TiGeMoS4 (P-1) by r2SCAN+rVV10 => volume 20 A^3/atom
Fe3GaO6 (Cm) by r2SCAN+U => largest local moment 3.97 μ_B, magnetisation μ0M 0.53 T, lowest energy among non-FM spin configurations, referenced to FM -177 meV per magnetic atom
CrNiSi2 (Pnma) by r²SCAN => largest local moment 0.89 μ_B, magnetisation μ0M 0.00 T, magnitude of the spin polarisation P at the Fermi energy 0.00 %, lowest energy among non-FM spin configurations, referenced to FM -14 meV per magnetic atom
MgV2Se4 (C2/m) by r2SCAN+rVV10 => volume 20 A^3/atom
Sc2WMn6 (I41/amd) by GGA-PBEsol => heat of formation -0.1 eV/atom
MgZr2SnO6 (Pc) by r2SCAN+rVV10 => computed Eg 1.1 eV
V11Co3 (P6/mmm) by r²SCAN => heat of formation 0.0 eV/atom
SrSnNbN3 (P-3m1) by r²SCAN (remark: the magnetic order is undecided) => net magnetization 0.0 Bohr magnetons per atom
Mn3Fe4Pd (P4mm) by r²SCAN => heat of formation 0.0 eV/atom
Ba2O(O2) (C2/m) by r²SCAN => heat of formation -2.3 eV/atom
BaSr3Fe6O12Te2 (C2/m) by r²SCAN => largest local moment 3.48 μ_B, magnetisation μ0M 0.00 T, lowest energy among non-FM spin configurations, referenced to FM -487 meV per magnetic atom
GeW2S6 (P-1) by r2SCAN+rVV10 => mass per unit volume 5.23 g/cm³, energy relative to competing phases 33 meV atom⁻¹, cohesive energy Ec 5.08 eV/atom
LaYNiS5 (P4/nmm) by r2SCAN+rVV10 => computed Eg 0.0 eV
Cr2SnBi4 (P-1) by r2SCAN+rVV10 => net magnetization 0.0 Bohr magnetons per atom
Ba2Zn2Be2Mn2As2Te5 (I-4m2), (001) slab by r2SCAN+rVV10 => surface energy 0.7 J m⁻²
Na2BeSiO4 (I-4), (301) slab by r²SCAN => surface energy 0.9 J m⁻²